First-principles data

W(110) (clean surface), Ru atom (in C8H10O2Ru; bonded to 6 C, and to 2 W of the surface) of the adsorbed product of the step Ru(dmbd)(CO)3 → Ru(dmbd)(CO)2* + CO* (dmbd = 2,3-dimethylbutadiene), surface concentration Γ = 0.88 nm⁻² / PBEsol ΔSCF on r2SCAN+rVV10 geometries (remark: not checked against measurements; the product may have lower forms; less sure for a transition metal in a compound) / core-level Ru 3d5/2 binding-energy shift (relative to Ru bonded to 7 C in gaseous Ru(dmbd)(CO)3, after adding the adsorbate-free surface's work function): -2.07 eV